When gaseous GeHI2 (name: diiodogermyl radical) is calculated with PBE0-D3(BJ)//ωB97X-D3(BJ) (remark: not checked against measurements; probably a little low, as the bonds to iodine come out too short), the vertical electron affinity is 2.28 eV and the vertical detachment energy of the anion is 3.47 eV.

When the reaction cyclo[CH2CH2CH2CH2CH]* → cyclo[CH2CH2CH2CHCH]* + H* on Mo(321) is calculated with optB88-vdW//rev-vdW-DF2 (remark: the same calculation in rev-vdW-DF2 missed its lab check), the E_a from the adsorbed reactant is 0.18 eV.

When an In atom (neighbours O at 2.11, 2.16, 2.18, 2.20, 2.26 and 2.31 Å; nearest metal Ga at 3.18 Å) in amorphous InGaZnO4 of low density (5.53 g/cm³) (defect-free, quenched sample 3) is calculated with r²SCAN (remark: not checked against measurements; a learned potential made the glass), the initial-state In 1s core-level shift (CLS) from the mean In binding energy in the defect-free film is 0.03 eV.

When an ordered monolayer of the silanetriol C4H12O3Si (O-H* + R-Si(OH)3 → O-Si(OH)2R* + H2O, R = butyl) on (0001)-oriented α-Al2O3 with a hydroxylated surface (15.3 bridging OH sites/nm²) (coverage 3.41 molecules nm⁻², 2 per surface cell) is calculated with r²SCAN+rVV10 on rev-vdW-DF2 geometries (remark: this kind of calculation missed its lab check; such changes were mostly too negative; the silanes aren't cross-linked), the surface-dipole contribution to the work function change on coating (vacuum-level step, no band bending) is 1.67 eV.

When Hf(N(CH3)2)2Cp adsorbed on Si-terminated HfSi(210) (axes b < c < a) is calculated with r²SCAN+rVV10//rev-vdW-DF2 (remark: the same calculation in rev-vdW-DF2 missed its lab check), the ΔE_f [Hf(s), CH4(g), NH3(g), H2(g) reference] is 5.77 eV.

We ran rev-vdW-DF2//r²SCAN+rVV10 on bis(2,4-dimethylpentadienyl)ruthenium adsorbed on a full inhibitor layer of acetylacetone (enol) (bound by Hacac → C5H7O2* + ½ H2; 2.5 per nm²), less one molecule per cell, on clean Ru(0001) surface (1.57 nm² of surface per supercell) (remark: not checked against measurements) and found that its adsorption energy for molecular (undissociated) adsorption, negative if favorable is -0.89 eV.

We ran HSE06 on r²SCAN geometries on an extra Cu atom in amorphous Nb2O5 (Fermi level at mid-gap) (remark: not checked against measurements; a learned potential made the glass) and found that its energetically favoured charge state is 2 e.

When the etch step CH3Cl(g) → CH3 (on 1 O) + Cl (on 2 Zn) (CH3Cl breaking its C-Cl bond) on clean w-ZnO(10-10) (simulation box with 1.34 nm² in-plane area) is calculated with HSE06-D3(BJ)//r²SCAN+rVV10, the calculated electronic gap of the starting thin slab model, counting surface states is 2.51 eV, the slab HOMO energy vs. vacuum before the reaction step is -6.72 eV, the E_LUMO − E_vac of the slab before reaction is -4.21 eV, the calculated thin-slab energy gap at the reaction saddle point, taking surface states into account is 2.53 eV and the calculated thin-slab energy gap with the products still on the surface, taking surface states into account is 2.49 eV.